Calculated properties

Crystal	Symmetry	System	Method	Remark	Result
PbHg$_2$SeTe$_2$	I4/mmm, no. 139	-	HISS	-	computed band gap 0.0 eV
Ge$_4$Se$_3$Te	Pm, no. 6	-	optPBE-vdW	-	computed band gap 0.7 eV
La3NOS2	C2/m	-	r2SCAN	-	lattice constant a 15.87 Å; lattice constant b 4.086 Å; lattice constant c 10.06 Å; density 5.251 g/cm³; mean distance to the nearest neighbour 2.507 Å; β of the conventional cell 97.81 °
BaMgPH	P4/nmm, no. 129	-	PBEsol	-	static permittivity 15
C$_4$H$_6$N$_2$Se$_4$	P-1, no. 2	at 1 GPa	r²SCAN+D3(BJ)-ATM	-	computed smallest direct gap 0.946 eV
VTi2Si2C5	P3m1	-	PBEsol	-	energy of formation 0.0 eV per atom
SbInF$_6$	R-3, no. 148	-0.75% biaxial strain in the (0001) plane	SevenNet-0 (machine-learned potential)	doubtful: it relaxed to a cell whose proportions differ from the given one's by over 8%	volume 19 Å³ per atom
Ba$_2$LaSbO$_6$	R-3, no. 148	-0.5% biaxial strain in the (0001) plane	HSE06@PBE	-	computed smallest direct gap 5.986 eV
Nb$_3$W$_2$Mo$_3$	Immm, no. 71	-2% biaxial strain in the (001) plane	PBEsol	-	volume 16 Å³ per atom
NiS2F2	C2/m	-	rev-vdW-DF2	-	computed band gap 0.0 eV
Ru$_2$MoNiAl$_4$	P4mm, no. 99	-	PBEsol	-	elastic constant C33 277.8 GPa; elastic constant C44 126.4 GPa; Poisson's ratio (Hill average) 0.305; longitudinal speed of sound in a polycrystal 6.559 km/s; transverse speed of sound in a polycrystal 3.476 km/s; elastic Debye temperature 488.5 K
TaV$_7$	I4/mmm, no. 139	-	HISS	-	computed band gap 0.0 eV
RbAgCdS$_2$	P2/c, no. 13	-	PBEsol	-	volume 26 Å³ per atom
BeMnO$_2$	I-42d, no. 122	on the lattice of BeMgO2	PBEsol+DMFT	-	largest lasting moment of a d shell in the paramagnet 4.783 μB; largest instantaneous moment of a d shell 4.806 μB
orthorhombic Ga2CrTeO8	Cmmm	ε_biax = +2.4% in the (001) plane	PBEsol+U	-	net moment 0.2 μB per atom
Ba$_3$HfZr$_2$As$_6$	C2/m, no. 12	on the lattice of Ba3HfZr2P6	SevenNet-0 (machine-learned potential)	-	shear modulus (Hill average) 24.36 GPa; Young's modulus (Hill average) 65.13 GPa; Poisson's ratio (Hill average) 0.337; longitudinal speed of sound in a polycrystal 3.879 km/s; transverse speed of sound in a polycrystal 1.925 km/s; elastic Debye temperature 217.9 K